rev-vdW-DF2 run on the transition state for diffusion of S into the Si-terminated C49-TiSi2(021) surface, axes a < c < b, 1.2 S atoms/nm², between its most stable site up to 2.37 Å deep and that 2.37 to 4.73 Å deep (remark: the real surface would probably be partly covered by its own adatoms) finished: maximum displacement of the host atoms = 0.72 Å, deformation energy E_def of the host lattice = 3.54 eV